crystal & case & functional & remark & ¹⁷O quadrupole coupling constant (C_Q) [MHz] \\
\hline
amorphous InGaZnO$_{4}$ quenched at 270 K/ps & O atom (bonded to 2 In, 1 Ga and 1 Zn; 3.34 Å from the defect) at an O vacancy (charge 0; the missing O was bonded to 3 In and 1 Ga; nearest metals In at 1.5 Å, In at 2.1 Å, In at 2.4 Å, Ga at 2.8 Å and In at 3.7 Å) & HSE06 on r²SCAN geometries & such values missed their lab check; a learned potential made the glass & 3.40 \\